Simulation summary

Crystal & Symmetry & Case & Method & Result & experimental value \\
\hline
holmium digallide & P6/mmm, hexagonal & - & r2SCAN & intrinsic resistivity at 300 K 30 uOhm cm & - \\
V2Mo2O11 (vanadium molybdenum oxide) & R-3m, rhombohedral & - & r2SCAN+U & volume per atom 14 Å3/atom & - \\
Ba3Au3InO6 (barium gold indium oxide) & R-3m, rhombohedral & - & r2SCAN & volume per atom 21 Å3/atom & - \\
thortveitite-type Mg2As2O7 & C2/m & - & a calculation of effective masses (r2SCAN on HSE06's structure, without spin-orbit coupling) & magnitude of the exchange splitting of the conduction band edge 0.00 eV; splitting between the lowest and next conduction bands at the conduction band minimum 3.61 eV; closest approach in energy of the top valence band to the next lower band around the VBM 0.10 eV; hole effective mass in the lightest direction 1.18 m₀; effective hole mass mh* along the direction of largest mass 4.58 m₀; magnitude of the exchange splitting of the valence band edge 0.00 eV & - \\
gallium phosphide & - & temperature: 300, mass of: P, mass: 74.9 & Boltzmann equation in the hybrid HSE06, with P's mass set to 74.9 & off-diagonal share of the phonon thermal conductivity at room temperature in an HSE06 BTE calculation with the mass of one atomic species changed 0.37 %; proportion of heat-carrying phonon scattering due to 4-phonon interactions at room temperature (Peierls-Boltzmann equation, HSE06 hybrid functional, one element assigned a different mass) 9.1 %; phonon mean free path at 50% cumulative lattice thermal conductivity at room temperature (BTE, HSE06, one element's mass changed) 148.6 nm; a-axis lattice thermal conductivity at room temperature (BTE, HSE06, atomic mass of one element modified) 58.04 W/(m K); κL along b at room temperature (BTE, HSE06, one element's mass modified) 58.04 W/(m K); c-axis lattice thermal conductivity κl at room temperature from Boltzmann transport with the HSE06 hybrid functional and a modified mass for one element 58.04 W/(m K) & - \\
scandium(III) sulfide & C2/m, monoclinic & - & HSE06 & E_form -2.1 eV/atom & Sc2S3 (Fddd): formation enthalpy -2.4284 eV/atom (298 K) \\
Sc3B3N & P-3m1 & - & r2SCAN & modulus of elasticity in shear 125 GPa; Young's modulus (Y) 300 GPa & - \\
Mg5Sb2Si & R-3m, rhombohedral & temperature: 300, bands: hse06, carriers: electrons, doping: 19 & phonons at Γ and the response to a field (r2SCAN+rVV10) & AMSET input static dielectric constant ε0 22.7; polar phonon effective energy ħω_eff 29 meV & - \\
Li2Ag4Te3 (lithium silver telluride) & P3m1, trigonal & - & r2SCAN+D4 & calculated smallest valence-to-conduction band separation at the same k-point 0.45 eV & - \\
Cd2Ge3S5Te & Cc, monoclinic & - & HSE06 & calculated smallest valence-to-conduction band separation at the same k-point 2.28 eV & - \\
LaNiSb2 (lanthanum nickel antimonide) & P4/nmm, tetragonal & - & r2SCAN & E_form -0.9 eV/atom & - \\
Zr2Mo3Al intermetallic & P6_3/mmc, hexagonal & - & r2SCAN & E_form -0.3 eV/atom & - \\
AlN4PSi & P2_1/m, monoclinic & - & r2SCAN & crystal density 3.17 g cm⁻³; energy relative to competing phases -21 meV per atom; atomisation energy per atom 5.47 eV/atom & - \\
RuBeSi & Fdd2 & temperature: 300 & r2SCAN & c-axis κ_lat at room temperature from first-principles Boltzmann transport (r²SCAN) 20.86 W/(m K); r2SCAN isotope effect P = (κ_pure − κ_nat)/κ_nat on the lattice thermal conductivity at room temperature 6.4 % & - \\
Sc3Se4 (scandium selenide) & Pm-3m, cubic & spin-orbit: if heavy & phonons alone in r2SCAN, at 300 K & intrinsic (phonon-limited) resistivity ρe-ph at room temperature (r²SCAN plus SOC correction, if any) 29.48 uOhm cm; electron λ_mfp (300 K, r2SCAN, any SOC correction applied) 9.1 nm & - \\
PtSSi & P2_13, cubic & - & r2SCAN+rVV10 & crystal density 8.72 g cm⁻³; energy relative to competing phases 36 meV per atom; atomisation energy per atom 5.47 eV/atom & - \\